When the band of the rock of CH3 bonded to Si (the 3rd highest in wavenumber of 3 such; one mode per cell) at the reacting site after the step Si-H* + SiMe3(NMe2) → Si-SiMe3* + HNMe2 on H-saturated Si(100)-2×1 (two H per dimer, one on each Si) (simulation cell of 1.2 nm²) is calculated with PBEsol (remark: the product may have lower forms), the harmonic wavenumber is 645 cm-1.